Simulation summary

C₁₂H₂₄CdCl₆N₄O₂ in #2; r²SCAN+rVV10 shifted to the HSE06 gap; refractive index n (λ → ∞): 1.73; optical permittivity ε_opt: 3.00; index of refraction at 589 nm: 1.77; Δn (long-wavelength limit): 0.175; 589 nm birefringence: 0.193; constringence: 31
GaS₅ScSr₂ in #36; r²SCAN shifted to the HSE06 gap; refractive index n (λ → ∞): 2.31; optical permittivity ε_opt: 5.33; index of refraction at 589 nm: 2.42; Δn (long-wavelength limit): 0.049; 589 nm birefringence: 0.066; constringence: 15
O₄PbSiSr in #19; r²SCAN shifted to the HSE06 gap; refractive index n (λ → ∞): 1.94; optical permittivity ε_opt: 3.77; index of refraction at 589 nm: 1.99; Δn (long-wavelength limit): 0.030; 589 nm birefringence: 0.038; constringence: 30
CrNa₄O₅ in #79; r²SCAN shifted to the HSE06 gap; refractive index n (λ → ∞): 2.06; optical permittivity ε_opt: 4.24; index of refraction at 589 nm: 2.23; Δn (long-wavelength limit): 0.294; 589 nm birefringence: 0.418; E_onset (direct absorption, α = 1/μm): 2.63 eV